At the r2SCAN level, ThCo2Ge2 (space group I4/mmm) shows a bulk modulus of 143 GPa.